First-principles data

| Crystal | System | Functional | Remark | Result |
|---|---|---|---|---|
| a 2-atom Mo cluster on Si(100)-(2×1), with one NH2 and one H on each dimer, and every NH2 on the same side of the row | lowest form found, including any reaction with the surface | r2SCAN+rVV10 | may include a change of the surface itself; an atom lies within the surface; the lowest form lies wholly beneath the top layer; it reacts with the surface, and a lower structure may well be missing | nearest-neighbour distance to surface Si 2.46 Å |
| α-cristobalite SiO2(101) surface with 4.9 single silanol groups per nm² | C atom (in CHCoO2; bonded to H, 2 O and Co) of the adsorbed product of the step O-Co(C5H5)* + HCOOH → O-Co(O2CH)* + CpH (earlier: CoCp2 binds at O-H and loses Cp as CpH), 0.61 nm⁻² coverage | r2SCAN ΔSCF on r2SCAN+rVV10 geometries | its lab check passed, but had no case like this; the product may have lower forms; less sure, as electrons probably drifted into a level that the hole pulls down | C 1s binding energy (referenced to the vacuum level of the adsorbate-free surface, calibrated to one measured line) 294.39 eV |
| acid-hydrolytic rupture of the Si–N linkage of SiF3-N(SiH3)2 (a molecular model of silicon nitride) by H3O⁺ in aqueous media | with 2 extra explicit water molecules and 1 M etchant, via an associative route | DLPNO-CCSD(T)/CBS//B3LYP-D4 plus ωB97M-V/SMD solvation | this method missed its lab check | relative Gibbs energy of the pre-reactive complex (25 °C, separated reactants as zero) 39.6 kJ mol⁻¹; Gibbs energy of activation Δ‡G for TS1 measured from the isolated reactants (formation of the Si-O bond, 25 °C) 68.7 kJ mol⁻¹; ΔG for forming the first intermediate, an adduct, from the separate reactants at 25 °C 68.3 kJ mol⁻¹; ΔG of TS2 vs. separated reactants (H transfer, 25 °C) 83.0 kJ mol⁻¹; G(INT2, adduct) − G(separated reactants) at 25 °C 47.3 kJ mol⁻¹; Gibbs energy ΔG at 25 °C of the third intermediate (an adduct) referenced to infinitely separated reactants 39.4 kJ mol⁻¹ |
| conversion of adsorbed H2O to adsorbed OH plus adsorbed hydrogen on Ru(0001) covered beforehand by 1.3 COD per nm² | 1.59 nm² cell, cod: 1,5-cyclooctadiene | r2SCAN+rVV10//rev-vdW-DF2 | the same calculation in rev-vdW-DF2 missed its lab check on clean surfaces' barriers; any barrier to entering the layer is left out | E_TS relative to the gas-phase reactant 0.08 eV |